Calculated properties

At the AM05 level, monoclinic Zn4Te2SSe [C2, No. 5] (C2 ordering) shows a CBM effective mass of 0.11 m_e. According to revPBE, monoclinic InGaAl2O6 [Cm, No. 8] (+4.5% isotropic strain within the (100) plane) has a CBM effective mass of 0.29 m_e. At the GLLB-SC level, orthorhombic TlBiI4 [Cmmm, No. 65] shows a CBM effective mass of 0.35 m_e. According to PBEsol, rhombohedral thallium hexafluoroarsenate (TlAsF6) [R-3, No. 148] (keeping the KAsF6 lattice) has a CBM effective mass of 1.08 m_e. According to r2SCAN, a sheet of molybdenum diselenide (MoSe2) (ε_biax = +1.5% in plane) has a CBM effective mass of 0.45 m_e. At the r2SCAN level, tetragonal GeSiO4 [I41/amd, No. 141] (keeping the HfSiO4 lattice) shows a CBM effective mass of 0.18 m_e. At the PBE level, 8H-silicon carbide (+1.6% isotropic strain within the (0001) plane) shows a CBM effective mass of 0.39 m_e. Experimentally, unstrained SiC (alpha, wurtzite, P63mc) has an electron mass of 0.6 m_e (300 K). At the WC level, trigonal ZrSi5C6 [P3m1, No. 156] shows a CBM effective mass of 0.72 m_e. According to r2SCAN, hexagonal Ga2AlN3 [P63mc, No. 186] has a CBM effective mass of 0.23 m_e. At the r2SCAN level, cubic cesium lead bromide shows a CBM effective mass of 0.23 m_e. According to PBEsol, tetragonal lead titanate [P4mm, No. 99] (+1.6% isotropic strain within the (110) plane) (remark: doubtful) has a CBM effective mass of 0.84 m_e. At the r2SCAN level, trigonal Sc2CF2 [P-3m1, No. 164] shows a CBM effective mass of 0.65 m_e.